DD-r2SCAN predicts that the point defect Se_{O} in monoclinic HfO2 (on the O site with 3 Hf neighbours at a mean 2.08 Å, net spin 0 μB at charge 0 and 1 μB at charge -1) (remark: such values missed their lab check) has a reorganization energy in charge state 0, from the optimized geometry of charge state -1 of 1.02 eV, a Huang–Rhys factor in charge state 0, starting from the geometry of charge state -1 of 28, a 1D effective phonon energy ħΩ, charge 0, 0/-1 CCD of 30 meV and a 1D effective phonon energy ħΩ, charge -1, 0/-1 CCD of 27 meV.

HISS predicts that Y on Si's site in diamond cubic Si [Fd-3m] (net spin 0 μB at charge +1 and 1 μB at charge 0) (remark: such values missed their lab check) has a reorganization energy in charge state 0, from the optimized geometry of charge state +1 of 0.17 eV.

HISS predicts that P on Si's site next to a vacancy of O in alpha-quartz SiO2 [P3221] (net spin 0 μB at charge +1 and 1 μB at charge 0, in a metastable form at charge 0) (remark: such values missed their lab check) has a reorganization energy in charge state +1, from the optimized geometry of charge state 0 of 2.30 eV, a Huang–Rhys factor in charge state +1, starting from the geometry of charge state 0 of 87, a 1D effective phonon energy ħΩ, charge +1, +1/0 CCD of 23 meV, a reorganization energy in charge state 0, from the optimized geometry of charge state +1 of 2.43 eV, a Huang–Rhys factor in charge state 0, starting from the geometry of charge state +1 of 88 and a 1D effective phonon energy ħΩ, charge 0, +1/0 CCD of 25 meV.

HSE06 predicts that the (H_{i}–P_{Si}) defect complex in beta-N4Si3 [P63/m, #176] (net spin 0 μB at charge 0 and 1 μB at charge -1) (remark: it has rearranged away from the named sites; one charge is never the lowest (negative U); from an extrapolated curve; such values missed their lab check) has a reorganization energy in charge state -1, from the optimized geometry of charge state 0 of 1.73 eV and a Huang–Rhys factor in charge state -1, starting from the geometry of charge state 0 of 44.